Simulation summary

Compound; Space group; System; Theory; Result
YMgScSe4; Imma; -; r²SCAN; calculated least direct gap 1.63 eV
MgCoB; P4/nmm; -; r2SCAN+rVV10; net magnetic moment 0.0 μB per atom
cesium perbromate; I4_1/amd, No. 141; -; r²SCAN; "density 3.79 g/cm³; energy above competing phases 256 meV/atom; cohesive energy 2.67 eV/atom"
Ca2Pd2In; C2/c, No. 15; -; r²SCAN; volume that each H atom adds 2.8 Å³
MgV2O5; Cmcm, No. 63; -; r2SCAN+U; "density 3.39 g/cm³; energy above competing phases 18 meV/atom"
KCuCo2Se3; Fmmm, No. 69; -; r²SCAN; net magnetic moment 0.0 μB per atom
TiMnFe2Co4; I4/mmm, No. 139; transition: Curie; PBE linear response, mean field; mean-field Curie temperature by linear response 1757 K
Rb2PdICl5; I4mm, No. 107; -; r2SCAN+rVV10; volume 28 Å³ per atom